First-principles data

* m-HfO2, interstitial hydrogen complexed with scandium at the hafnium position, charge 0, atom: Sc with 7 O at 2.10 to 2.21 Å and 1 H at 2.23 Å, part of the defect: HSE06 ΔSCF on r²SCAN geometries (remark: such values missed their lab check, which had only other elements) Sc 2p core-level binding energy shift relative to substitutional Sc on the Hf site in charge state -1 0.35 eV